Simulation summary

r²SCAN run on O vacancy near the SiO2/Si3N4 interface, at a depth of 0.4 Å in amorphous Si3N4 from interface 2, 2-fold coordinated by Si (remark: one site in one model; a metastable level in HSE06; the glass itself may hold the carrier; the same calculation in HSE06 missed its lab check) finished: transition level above valence band of amorphous Si3N4 (+2/+1) = 0.29 eV